Calculated properties

Q: What does DFT-r2SCAN give for a Zn atom (bonded to 4 O; to 5 O without the defect; 3.93 Å from the defect) at an O vacancy (charge +2; the missing O was bonded to 2 In and 1 Zn; nearest metals In at 2.0 Å, In at 2.1 Å, Zn at 2.8 Å, Zn at 3.5 Å and Ga at 3.6 Å) in amorphous InGaZnO$_4$ (a-InGaZnO$_4$) (remark: such values missed their lab check; a learned potential made the glass; includes a lasting rearrangement of the glass)?
A: The quadrupole coupling C_Q of ⁶⁷Zn is -33.8 MHz and the field-gradient asymmetry η is 0.87.